{"formula": "Ca2TaN3", "sg": "C2/c", "xc": "DFT-r2SCAN", "directionally averaged hole effective mass (harmonic mean) [m0]": 0.555}